Compound, Symmetry, Case, Method, Remark, Result
fluorinated monoclinic HfO2(-111) surface (18.3 F/nm²), -, "C atom (bonded to O and 2 C; one of 2 alike) of intact adsorbed hexafluoroacetylacetone (enol), coverage 0.76 × 10¹⁴ cm⁻²", HSE06 ΔSCF on r2SCAN+rVV10 geometries, "not checked against measurements; the surface is metastable, as it has a lower form; a bond of the surface opens", "XPS chemical shift of C 1s referenced to C bound to O and 2 C in gaseous Hhfac, with bond lengths to heavy atoms of 1.31, 1.36 and 1.52 Å 0.16 eV"
OH-terminated α-cristobalite SiO2(101) bearing 4.9 single Si–OH groups per square nanometer, -, "C atom (in C12H34N4Zr; bonded to 3 H and C; C-C 1.52 Å) of reacted Zr(NEtMe)4 (turned into C12H34N4Zr (with H2 from the slab, on O)), coverage 0.61 × 10¹⁴ cm⁻²", PBEsol ΔSCF on r2SCAN+rVV10 geometries, not checked against measurements; other products may be lower, core-level C 1s binding-energy shift (relative to C bonded to 3 H and C in gaseous Zr(NEtMe)4) 0.49 eV
clean Rh(111), -, "C atom (bonded to 3 H and C; 6.5 Å above the adsorbate-free surface's top heavy atom) of intact adsorbed Si(OEt)4, coverage 1.01 × 10¹⁴ cm⁻²", r2SCAN ΔSCF on r2SCAN+rVV10 geometries, "not checked against measurements; the hole is probably overscreened in this small cell; a charge-transfer final state, so the main line may lie higher", "core-level C 1s binding-energy shift (relative to C bonded to 3 H and C in gaseous Si(OEt)4, after adding the adsorbate-free surface's work function) 1.40 eV; final-state (screening) part of the C 1s shift (relative to C bonded to 3 H and C in gaseous Si(OEt)4, after adding the adsorbate-free surface's work function) -0.93 eV"
bare Ru(0001), -, "C atom (in C6H6N; bonded to H and 2 C, and to Ru of the surface; C-C 1.43 to 1.44 Å, C-surface Ru 2.49 Å; one of 2 alike) of the adsorbed product of the step aniline → NHPh* + H* (aniline dissociates at a bond to H), coverage 0.99 per nm²", r2SCAN ΔSCF on r2SCAN+rVV10 geometries, not checked against measurements; the product may have lower forms, "C 1s XPS chemical shift, vacuum-referenced by adding the adsorbate-free surface's work function, with respect to C bound to H and 2 C in gas-phase aniline (1.39 and 1.40 Å from its heavy neighbours) -0.28 eV; initial-state part of the C 1s shift (relative to C bonded to H and 2 C in gaseous aniline, 1.39 and 1.40 Å from its heavy neighbours, after adding the adsorbate-free surface's work function) 2.65 eV; final-state (screening) part of the C 1s shift (relative to C bonded to H and 2 C in gaseous aniline, 1.39 and 1.40 Å from its heavy neighbours, after adding the adsorbate-free surface's work function) -2.93 eV"
model 4 of a 4H-SiC slab with SiO2-covered polar surfaces, -, C atom (bonded to 3 Si at 1.79 to 1.80 Å; 2.0 Å from the defect's centre; 3.1 Å into the 4H-SiC from the interface at the C face (000-1) of 4H-SiC) at a Si vacancy (charge -2; spin moment 2 μB; 3.9 Å into the 4H-SiC from the interface at the C face (000-1) of 4H-SiC) in a stack, r2SCAN ΔSCF on HSE06 geometries, atoms' shifts narrowly missed their lab check; one small model of the interface; the mean of any spin-split line, ΔEB(C 1s) relative to the mean EB inside the 4H-SiC without the defect -2.43 eV
bare α-Al2O3(0001), -, "C atom (bonded to 3 H and C; 2.9 Å above the adsorbate-free surface's top heavy atom) of intact adsorbed AlEt3, coverage 0.73 per nm²", HSE06 ΔSCF on r2SCAN+rVV10 geometries, "not checked against measurements; at best metastable, as a reacted form is lower", C 1s core-level shift with respect to C bound to 3 H and one C in gas-phase triethylaluminum -0.65 eV
pristine RuAl(110), -, "C atom (in C4H9S; bonded to 2 H, C and S) of reacted BuSH (split into C4H9S (on Ru) and H (on Ru)), coverage 1.00 × 10¹⁴ cm⁻²", RPBE ΔSCF on r2SCAN+rVV10 geometries, not checked against measurements; other products may be lower, "core-level C 1s binding-energy shift (relative to C bonded to 2 H, C and S in gaseous BuSH, after adding the adsorbate-free surface's work function) -2.14 eV"
Mo(110) with half a monolayer of O adsorbed at three-fold hollows in a (2×1) pattern, -, "C atom (in C9H17N2Zr; bonded to H, 2 C and Zr; one of 5 alike) of reacted ZrCp(NMe2)3 (split into C9H17N2Zr (on Mo and O) and C2H6N (on Mo)), coverage 0.89 × 10¹⁴ cm⁻²", PBEsol ΔSCF on r2SCAN+rVV10 geometries, not checked against measurements; other products may be lower, "core-level C 1s binding-energy shift (relative to C bonded to H, 2 C and Zr in gaseous ZrCp(NMe2)3, after adding the adsorbate-free surface's work function) 0.19 eV"
β-Si3N4, -, "C_N defect, charge -1, on the N site with 3 Si at 1.73 to 1.74 Å, atom: C with 3 Si at 1.73 to 1.74 Å, part of the defect", PBEsol ΔSCF on r2SCAN geometries, such values missed their lab check, C 1s core-level binding energy shift relative to substitutional C on the Si site in charge state 0 -8.54 eV
"Si(100)-(2×1), with one Cl on each dimer atom", -, "C atom (in C4H12N2Sn; bonded to 3 H and N; one of 4 alike) of reacted Sn(NMe2)4 (split into C4H12Cl2N2Sn (with Cl2 from the slab, with no bond to the surface) and 2 × C2H6N (on Si)), coverage 0.85 per nm²", HSE06 ΔSCF on r2SCAN+rVV10 geometries, not checked against measurements; other products may be lower, C 1s core-level shift (CLS) referenced to C with 3 H and one N as bonded neighbors in the isolated Sn(NMe2)4 molecule -0.03 eV
clean Al(111), -, "C atom (in C8H10O2Ru; bonded to O and Ru; one of 2 alike) of the adsorbed product of the step Ru(dmbd)(CO)3 → Ru(dmbd)(CO)2* + CO* (dmbd = 2,3-dimethylbutadiene), coverage 0.91 × 10¹⁴ cm⁻²", RPBE ΔSCF on r2SCAN+rVV10 geometries, not checked against measurements; the product may have lower forms, "chemical shift ΔEb of the C 1s photoelectron line, aligned to vacuum by adding the pre-adsorption work function and referred to C attached to O and Ru in gas-phase Ru(dmbd)(CO)3 -2.30 eV"
pristine MgO(100), -, "C atom (bonded to H, 2 C and Zr; one of 5 alike) of intact adsorbed ZrCp(NMe2)3, coverage 0.71 × 10¹⁴ cm⁻²", HSE06 ΔSCF on r2SCAN+rVV10 geometries, not checked against measurements; a bond of the surface opens, "core-level C 1s binding-energy shift (relative to C bonded to H, 2 C and Zr in gaseous ZrCp(NMe2)3) -0.87 eV"
4H-SiC, P63mc, "B on Si's site next to interstitial C, 4H polytype, charge -1, on the Si site with 4 C at 1.88 to 1.89 Å, atom: C with 1 B at 1.48 Å and 2 C at 1.60 Å, part of the defect", r2SCAN ΔSCF, such values missed their lab check, C 1s BE shift referenced to the mean over C sites in the pristine host -0.63 eV; C 1s initial-state CLS vs. site-averaged C in the defect-free host -0.30 eV; final-state contribution to the C 1s core-level shift relative to the average over C sites in the perfect crystal -0.33 eV
pristine NiAl(110), -, "C atom (in CF; bonded to F, and to 2 Ni and 2 Al of the surface) of reacted CF2 (split into CF (on Al and Ni) and F (on Al)), coverage 1.08 × 10¹⁴ cm⁻²", RPBE ΔSCF on r2SCAN+rVV10 geometries, not checked against measurements; other products may be lower, "ΔBE(C 1s) vs. C bonded to 2 F in gas-phase CF2, after adding the work function Φ of the adsorbate-free surface -8.78 eV"
clean W(110), -, "C atom (in C2H6N; bonded to 3 H and N; one of 2 alike) of reacted Ta(NMe2)5 (split into C8H24N4Ta (on W) and C2H6N (on W)), coverage 0.88 × 10¹⁴ cm⁻²", PBEsol ΔSCF on r2SCAN+rVV10 geometries, not checked against measurements; other products may be lower, "C 1s core-electron binding energy shift ΔCEBE relative to C with 3 H and N as bonded neighbours in Ta(NMe2)5 vapour, after adding the work function of the surface without the adsorbate -0.38 eV"
bare amorphous InGaZnO4 substrate, -, "C atom (bonded to H, C and 2 Co) of intact adsorbed dicobalt hexacarbonyl tert-butylacetylene, coverage 0.86 × 10¹⁴ cm⁻²", PBEsol ΔSCF on r2SCAN+rVV10 geometries, "not checked against measurements; one small patch, and a learned potential made the glass", "core-level C 1s binding-energy shift (relative to C bonded to H, C and 2 Co in gaseous CCTBA) -0.30 eV"
clean NiSi(010) slab (Miller indices referred to the Pnma cell with b shortest), -, "C atom (in C5H5Mg; bonded to H, 2 C and Mg; one of 5 alike) of reacted MgCp2 (split into C5H5Mg (on Ni) and C5H5 (on Ni and Si)), coverage 0.89 × 10¹⁴ cm⁻²", RPBE ΔSCF on r2SCAN+rVV10 geometries, "not checked against measurements; the thin slab distorts; the surface is metastable, as it has a lower form; other products may be lower; a charge-transfer final state, so the main line may lie higher", "core-level C 1s binding-energy shift (relative to C bonded to H, 2 C and Mg in gaseous MgCp2, after adding the adsorbate-free surface's work function) -0.90 eV"
clean Ir(111), -, "C atom (bonded to H and 2 C, and to Ir of the surface; C-C 1.49 to 1.51 Å, C-surface Ir 2.08 Å; one of 2 alike) of intact adsorbed CoCp2, coverage 0.98 × 10¹⁴ cm⁻²", RPBE ΔSCF on r2SCAN+rVV10 geometries, "not checked against measurements; partly dissociated, with a bond stretched by over 18%", "ΔBE(C 1s) vs. C bonded to 4 H in gas-phase CH4, after adding the work function Φ of the adsorbate-free surface -1.75 eV"